With r2SCAN+rVV10, we obtain for Cs2NaSnSb2 [Ibam] a states at Fermi level with spin-orbit coupling of 0.23 per eV per atom.
With r2SCAN+rVV10, we obtain for Na4LiBi5 [P4/mmm] a states at Fermi level with spin-orbit coupling of 0.28 per eV per atom.
With r2SCAN, we obtain for Nb3Ru2Ir [Cmmm] a states at Fermi level with spin-orbit coupling of 1.13 per eV per atom and a cohesive energy with spin-orbit coupling of 6.58 eV/atom.
With r2SCAN, we obtain for Ni8Te [I4/mmm] a states at Fermi level with spin-orbit coupling of 1.12 per eV per atom.
With r2SCAN, we obtain for Nd2Ir7 [R-3m] a states at Fermi level with spin-orbit coupling of 0.93 per eV per atom.
With r2SCAN, we obtain for Zr5RhSb3 [P63/mcm] a states at Fermi level with spin-orbit coupling of 0.87 per eV per atom.
Calculations on YSc5Sb6 [C2/m] with r2SCAN+rVV10 yield a states at Fermi level with spin-orbit coupling of 0.14 per eV per atom.
Calculations on Y2Au5Al3 [Cmc21] with r2SCAN yield a states at Fermi level with spin-orbit coupling of 0.40 per eV per atom.
Calculations on W2NiIr9 [P4/mmm] with r2SCAN yield a states at Fermi level with spin-orbit coupling of 0.56 per eV per atom and a cohesive energy with spin-orbit coupling of 6.67 eV/atom.
With r2SCAN+rVV10, we obtain for Y2CuSiI2 [P3m1] a states at Fermi level with spin-orbit coupling of 0.47 per eV per atom.
With r2SCAN, we obtain for EuZnSn [Pnma] a states at Fermi level with spin-orbit coupling of 0.48 per eV per atom.
Calculations on Fe2TaGe [Fm-3m] with r2SCAN yield a states at Fermi level with spin-orbit coupling of 0.26 per eV per atom.
Calculations on MgHfB4 [P6/mmm] with r2SCAN yield a states at Fermi level with spin-orbit coupling of 0.11 per eV per atom and a cohesive energy with spin-orbit coupling of 6.01 eV/atom.
With r2SCAN, we obtain for Ru3Ir [P63/mmc] a states at Fermi level with spin-orbit coupling of 0.76 per eV per atom and a cohesive energy with spin-orbit coupling of 6.24 eV/atom.
With r2SCAN, we obtain for ScSb2 [Pnma] a states at Fermi level with spin-orbit coupling of 0.46 per eV per atom.
With r2SCAN, we obtain for full-Heusler Co2MnSn a states at Fermi level with spin-orbit coupling of 0.39 per eV per atom.